{"compound": "Hf2TiC3", "space_group": "No. 10", "system": "vanadium replacing Ti, 1/4 substitution", "method": "GGA-PBE", "remark": "doubtful: it includes the strain energy of another functional's geometry", "ΔE_sub [eV]": 1.21}
{"compound": "ReRuB4", "space_group": "No. 187", "system": "neutral C interstitial, calculated in a cell of 24 atoms", "method": "r²SCAN", "DOS within ~0.4 eV of E_F [states/eV per atom]": 0.221}
{"compound": "Pt2Ni", "space_group": "No. 164", "system": "(0001)-oriented surface, 19.4 Å thin film", "method": "GGA-PBE", "E_vac − E_F [eV]": 5.34}
{"compound": "ordered Sc0.5In0.5N", "space_group": "No. 166", "system": "neutral vacant N site, +2% biaxial strain in the (0001) plane (cubic {111}), 28-atom supercell", "method": "GGA-PBE", "average nearest-neighbor outward relaxation at the defect site [angstrom]": 0.031, "largest host-atom relaxation distance [angstrom]": 0.151}
{"compound": "ordered Hf0.5Zr0.5PCl", "space_group": "No. 6", "method": "HSE06@PBE", "calculated bandgap [eV]": 2.50}
{"compound": "In", "system": "(001)-oriented film, thickness ≈ 13 Å, Pd substituted for the outermost In", "method": "GGA-PBE", "remark": "doubtful", "DOS within ~0.2 eV of E_F [states/eV per atom]": 0.458}
{"compound": "K2NiF4-type Ba2PbO4", "system": "(001)-oriented surface, 13.3 Å thin film", "method": "HSE06@PBE", "remark": "doubtful: the step to a band edge, which was taken from another method's bands, may not hold here", "E_vac − E_VBM [eV]": 5.09}
{"compound": "GaAl2P3", "space_group": "No. 44", "system": "(010)-oriented surface, 5.8 Å thin film", "method": "HSE06@PBE", "calculated min. direct gap [eV]": 1.430}